{"compound": "BaRhBiO6", "space_group": "P312", "system": "(11-20) surface, 10.8 Å film", "method": "SevenNet-l3i5 (machine-learned potential)", "specific surface energy [J m-2]": 0.7}
{"compound": "rhombohedral Co₇Pt₆(101̄1) surface", "space_group": "R3̄m", "system": "12.1 Å thick", "method": "r2SCAN", "specific surface energy [J m-2]": 1.9}
{"compound": "monoclinic Pd₄AuSn(100) surface", "space_group": "C2/m", "system": "4.2 Å thick", "method": "HSE06", "remark": "doubtful: it includes the strain energy of another functional's geometry", "specific surface energy [J m-2]": 1.4}
{"compound": "orthorhombic Ta₅Pt(010) surface", "space_group": "Cmmm", "system": "6.7 Å thick", "method": "EAM (force field)", "specific surface energy [J m-2]": 2.1}
{"compound": "tetragonal Zn₂GeTe₄(101) surface", "space_group": "I4̄2m", "system": "16.0 Å thick", "method": "PET-OMAD-S (machine-learned potential)", "specific surface energy [J m-2]": 0.3}
{"compound": "tetragonal WFePt₂(110) surface", "space_group": "P4/mmm", "system": "3.8 Å thick", "method": "r2SCAN", "specific surface energy [J m-2]": 2.5}
{"compound": "monoclinic SrAgCrTe₃(001) surface", "space_group": "P2₁/m", "system": "9.4 Å thick", "method": "r2SCAN", "specific surface energy [J m-2]": 0.4}
{"compound": "Si4C3Sn", "space_group": "R3m", "system": "(11-20) surface, 8.3 Å film", "method": "r2SCAN", "specific surface energy [J m-2]": 1.3}